Calculated properties

PdAuSn6Bi2 (001) surface (space group P2), 5.9 Å thick film | DFT-r2SCAN (remark: doubtful) | E_vac − EF 3.88 eV
fcc La (001) surface, 7.7 Å thick film | DFT-r2SCAN | specific surface energy 0.70 J/m2
beta-Sn (110) surface, 4.2 Å thick film | DFT-PBEsol | E_vac − EF 4.45 eV [measured: Sn (β, I41/amd): work function = 4.5 eV (outgassed surface, photoelectric threshold)]
K2Se3 (110) surface (space group Cmc2_1), 17.9 Å thick film | HSE06@PBE | CBM depth below vacuum 3.26 eV